First-principles data

1. gaseous FeCpCl, name: chloro(cyclopentadienyl)iron: ωB97M-V//ωB97X-D3(BJ) Fe 3d character of the orbital vacated on vertical ionization 97 %, rms radius of the hole orbital for vertical ionization 0.9 angstrom
2. gaseous Fe(CO)4(SMe2), name: tetracarbonyl(dimethyl sulfide)iron: ωB97M-V//ωB97X-D3(BJ) Fe 3d character of the orbital vacated on vertical ionization 60 %, C 2p character of the orbital vacated on vertical ionization 18 %, O 2p character of the orbital vacated on vertical ionization 13 %, C 2s character of the orbital vacated on vertical ionization 4 %, rms radius of the hole orbital for vertical ionization 1.5 angstrom
3. gaseous Fe(acac)2, name: bis(acetylacetonato)iron: ωB97M-V//ωB97X-D3(BJ) Fe 3d character of the orbital vacated on vertical ionization 91 %, C 2p character of the orbital vacated on vertical ionization 7 %, rms radius of the hole orbital for vertical ionization 1.2 angstrom
4. gaseous FeF(CO), name: carbonylfluoroiron: ωB97M-V//ωB97X-D3(BJ) (remark: not a one-electron transition, so may not be a spectrum's first strong band) Fe 3d character of the orbital vacated on vertical ionization 75 %, C 2p character of the orbital vacated on vertical ionization 10 %, O 2p character of the orbital vacated on vertical ionization 8 %, F 2p character of the orbital vacated on vertical ionization 5 %, rms radius of the hole orbital for vertical ionization 1.3 angstrom
5. gaseous Fe(CO)4(NCMe), name: (acetonitrile)tetracarbonyliron: ωB97M-V//ωB97X-D3(BJ) Fe 3d character of the orbital vacated on vertical ionization 61 %, C 2p character of the orbital vacated on vertical ionization 19 %, O 2p character of the orbital vacated on vertical ionization 13 %, C 2s character of the orbital vacated on vertical ionization 4 %, rms radius of the hole orbital for vertical ionization 1.5 angstrom
6. gaseous Fe(OH)(Me-amd), name: (N,N'-dimethylacetamidinato)(hydroxo)iron: ωB97M-V//ωB97X-D3(BJ) Fe 3d character of the orbital vacated on vertical ionization 94 %, Fe 4s character of the orbital vacated on vertical ionization 6 %, rms radius of the hole orbital for vertical ionization 0.9 angstrom
7. gaseous FeCl(CO), name: carbonylchloroiron: ωB97M-V//ωB97X-D3(BJ) Fe 3d character of the orbital vacated on vertical ionization 72 %, Cl 3p character of the orbital vacated on vertical ionization 11 %, C 2p character of the orbital vacated on vertical ionization 9 %, O 2p character of the orbital vacated on vertical ionization 7 %, rms radius of the hole orbital for vertical ionization 1.4 angstrom
8. gaseous Fe(PF3)3, name: tris(trifluorophosphine)iron: ωB97M-V//ωB97X-D3(BJ) Fe 3d character of the orbital vacated on vertical ionization 80 %, P 3p character of the orbital vacated on vertical ionization 11 %, F 2p character of the orbital vacated on vertical ionization 5 %, proportion of the orbital losing an electron on vertical ionization that is not described by the free atoms' occupied shells 4 %, rms radius of the hole orbital for vertical ionization 1.2 angstrom